Relaxed structures from a DFT study of the reaction Si-CH3 + HBr → Si-Br + CH4 of one molecule with one Si-CH3 bond in organosilicate glass (SiCOH) with one methyl group to three Si (modelled as Si30C10O55H30)

They can include metastable forms, forms that only their symmetry keeps from distorting, and reference structures, such as a clean host or a free molecule. Many lattices were held, and may come from another functional. Learned potentials proposed many of the starting structures, and made any amorphous part.

A cell of the film after the gas was taken out (10 C, 30 H, 55 O and 30 Si atoms), relaxed in r2SCAN+rVV10:
125
Lattice="12.0529 -0.1665 0.149 -0.1665 11.8521 0.194 0.1479 0.1981 12.4905" pbc="T T T"
O 10.402 0.107 0.247
O 3.83 9.165 0.544
H 2.945 4 0.579
C 8.354 9.503 0.559
H 9.428 9.685 0.607
O 4.247 1.201 0.686
Si 2.666 1.583 0.762
Si 8.762 5.417 0.765
H 7.853 10.348 1.034
O 5.694 7.38 1.139
H 8.126 8.611 1.147
O 6.676 2.131 1.17
H 1.332 3.595 1.202
H 10.281 7.295 1.198
C 2.395 3.333 1.252
O 9.334 2.176 1.435
Si 10.129 0.795 1.682
Si 5.475 1.197 1.712
O 7.961 4.371 1.725
H 2.824 6.381 1.684
Si 4.435 8.233 1.734
O 1.92 0.558 1.811
C 9.746 6.559 1.804
Si 7.932 2.788 1.96
O 5.873 11.544 2.14
H 2.749 3.516 2.272
H 10.485 5.962 2.349
C 3.17 7.101 2.433
O 11.501 1.107 2.486
H 9.137 7.092 2.541
O 9.027 11.642 2.71
H 2.303 7.664 2.792
Si 0.751 0.495 2.932
O 5.004 9.172 2.939
O 4.937 1.756 3.148
H 11.745 7.761 3.171
H 3.585 6.538 3.275
Si 5.734 10.52 3.4
O 7.788 2.447 3.52
O 0.138 10.824 3.458
O 7.223 10.193 3.96
Si 8.614 11.008 4.135
C 11.748 7.943 4.247
O 1.25 1.202 4.292
H 0.687 7.856 4.487
Si 4.953 1.055 4.619
Si 11.375 9.693 4.645
O 9.77 9.995 4.595
O 4.881 11.294 4.559
H 11.02 7.268 4.708
O 8.593 0.388 4.988
Si 7.795 1.806 4.992
O 3.644 1.495 5.413
O 6.258 1.556 5.442
H 6.333 7.801 5.472
H 1.726 3.959 5.641
Si 2.041 1.517 5.676
O 8.523 2.87 5.938
H 6.941 6.211 5.967
H 5.203 6.545 6.011
C 6.193 6.98 6.184
O 11.839 10.013 6.163
C 1.492 3.139 6.327
H 0.409 3.129 6.49
O 1.768 0.363 6.776
H 11.998 6.692 7.043
H 1.973 3.343 7.29
Si 8.945 3.266 7.436
O 9.745 4.669 7.409
H 0.77 5.482 7.648
Si 11.347 10.139 7.691
C 0.073 6.305 7.829
Si 6.356 7.572 7.914
O 3.226 10.324 7.948
O 10.524 11.511 7.897
O 9.896 2.095 8.043
O 7.793 8.32 8.11
O 10.4 8.89 8.053
O 5.192 8.653 8.247
Si 1.946 11.268 8.219
O 8.128 0.105 8.289
O 7.607 3.379 8.333
H 3.669 4.66 8.397
Si 9.665 0.566 8.53
O 0.632 10.332 8.466
Si 10.517 5.507 8.592
H 0.524 6.987 8.557
Si 9.189 8.249 8.914
Si 4.49 9.94 8.896
O 5.471 11.228 8.921
O 6.238 6.318 8.951
H 3.131 6.177 9.136
O 9.565 6.698 9.154
O 2.442 0.307 9.348
C 3.621 5.219 9.338
Si 6.776 11.871 9.608
O 10.714 4.474 9.822
Si 7.198 3.034 9.867
O 6.656 1.515 9.963
H 2.996 4.649 10.033
Si 5.319 5.468 9.99
O 9.881 0.481 10.134
O 6.027 4.037 10.3
O 9.067 9.07 10.303
O 3.983 9.583 10.386
O 0.252 0.358 10.691
H 1.327 8.039 10.676
O 8.522 3.22 10.789
O 7.237 10.946 10.84
Si 1.847 0.279 10.855
Si 10.028 3.753 11.087
Si 10.937 0.889 11.28
O 6.689 8.441 11.25
Si 7.887 9.548 11.333
O 11.005 2.5 11.417
O 5.27 6.257 11.423
H 2.533 7.039 11.513
C 1.953 7.965 11.572
O 2.288 1.558 11.731
Si 3.046 9.441 11.702
O 2.124 10.78 11.809
Si 6.396 7.144 12.172
O 9.951 4.805 12.304
O 7.791 6.345 12.335
H 1.284 7.896 12.437
